Calculated properties

Crystal, Space group, System, Theory, Energy relative to the unstrained structure [meV atom⁻¹], Applied uniaxial stress (σ > 0 for tension) [GPa]
Al3GaC2O2, Fmm2, -1.6% uniaxial strain along [010], SCAN+rVV10, 2.120, -3.792